Computed values

| Formula | Space group | System | Theory | Remark | Result |
|---|---|---|---|---|---|
| TaMo | Cmmm | Nb substituting for Mo, 25% Nb | GGA-PBEsol | - | density of states within about 0.4 eV of the Fermi energy 0.862 states/eV per atom |
| B20 NiSi | - | In_Si, 12.5% In substitution | DFT-LDA | - | density of states within about 0.4 eV of the Fermi energy 0.377 states/eV per atom |
| MoN | P6_3/mmc, hexagonal | neutral Va_Mo (site 2 of 2), 32-site supercell | DFT-LDA | - | density of states within about 0.4 eV of the Fermi energy 0.386 states/eV per atom |
| Hf2Zr2CN3 | P-6m2 | neutral N vacancy (next to 6 Hf), 32-atom cell | r²SCAN | - | density of states within about 0.4 eV of the Fermi energy 0.253 states/eV per atom |
| Al9NbTa2 | C2/m, monoclinic | neutral N_i, 36-site supercell | GGA-PBE | - | density of states within about 0.4 eV of the Fermi energy 0.216 states/eV per atom |
| Hf2Al4C5 | R-3m, rhombohedral | - | GGA-PBE | - | density of states within about 0.4 eV of the Fermi energy 0.147 states/eV per atom |
| Ga2InAu2 | P6_3/mmc, hexagonal | - | r²SCAN | - | density of states within about 0.4 eV of the Fermi energy 0.321 states/eV per atom |
| ZrHf2STe5 | Cm, monoclinic | - | r2SCAN+D3(BJ) | - | density of states within about 0.4 eV of the Fermi energy 0.201 states/eV per atom |
| MoWNbSi6 | Fmm2, orthorhombic | neutral Va_Si (next to 1 Mo, 3 Nb, 5 Si and 1 W), 27-site supercell | GGA-PBEsol | doubtful: the average over energy may be far from the value at the Fermi level itself, and can even change the other way | density of states within about 0.4 eV of the Fermi energy 0.384 states/eV per atom |
| Si5C3Ge2 | Cm, monoclinic | - | optB88-vdW | - | density of states within about 0.4 eV of the Fermi energy 0.111 states/eV per atom |
| In4As3N | Pm-3m, cubic | - | GGA-PBE | doubtful | density of states within about 0.4 eV of the Fermi energy 0.476 states/eV per atom |
| Ti2ZrO | Cmmm, orthorhombic | W_Zr (14-fold site), 25% W substitution | DFT-LDA | - | density of states within about 0.4 eV of the Fermi energy 0.820 states/eV per atom |
| AuMg3 | P6_3/mmc, hexagonal | Hg_Au, 1 of 8 replaced | rSCAN | - | density of states within about 0.4 eV of the Fermi energy 0.279 states/eV per atom |
| ZrSnSe4 | Imma | neutral Zr-on-Sn antisite, 24-atom cell | GGA-PBEsol | - | density of states within about 0.4 eV of the Fermi energy 0.270 states/eV per atom |
| MoWTa2S8 | Pmm2, orthorhombic | Cl_S (next to 1 Mo and 2 Ta), 12.5% Cl substitution | PBE+D3(BJ) | - | density of states within about 0.4 eV of the Fermi energy 0.234 states/eV per atom |
| LiFeSSe | P3m1 | - | GGA-PBE | - | density of states within about 0.4 eV of the Fermi energy 0.815 states/eV per atom |
| PtTaSe4 | P-3m1, trigonal | neutral Pt_i, 24-site supercell | optB88-vdW | - | density of states within about 0.4 eV of the Fermi energy 0.414 states/eV per atom |
| In4Ba | I4/mmm, tetragonal | - | GGA-PBEsol | - | density of states within about 0.4 eV of the Fermi energy 0.312 states/eV per atom |
| Al2RhRu | P4/mmm, tetragonal | - | GGA-PBEsol | doubtful | density of states within about 0.4 eV of the Fermi energy 0.403 states/eV per atom |
| ScAuSi | P-62m | - | DFT-LDA | - | density of states within about 0.4 eV of the Fermi energy 0.276 states/eV per atom |
| WTaS3Te | P3m1, trigonal | Al_W, 1 of 4 replaced | rev-vdW-DF2 | doubtful | density of states within about 0.4 eV of the Fermi energy 0.488 states/eV per atom |
| ordered Sn0.1Si0.4Ge0.5 | Cm, monoclinic | neutral Va_Si (site 3 of 4), 30-site supercell | PW91 | - | density of states within about 0.4 eV of the Fermi energy 0.210 states/eV per atom |
| TiCoSi | P-62m | - | DFT-LDA | - | density of states within about 0.4 eV of the Fermi energy 0.748 states/eV per atom |
| ordered Ta0.5Nb0.5Co2 | F-43m, cubic | Zn_Co, 1 of 16 replaced | GGA-PBE | - | density of states within about 0.4 eV of the Fermi energy 1.466 states/eV per atom; net magnetic moment of the simulation cell (spin only) 0.010 μB; maximum site-projected spin moment 0.003 μB; near-E_F spin polarization -0.75 % |